Q: What does PBE0-D3(BJ)//ωB97X-D3(BJ) give for the gas-phase dissociative ionization e⁻ + ZnCl(OEt) → ZnCl⁺ + OEt + 2 e⁻ (remark: not checked against measurements; a structure keeps a stray imaginary mode)?
A: The thermochemical reaction threshold ΔE(0 K) is 12.25 eV.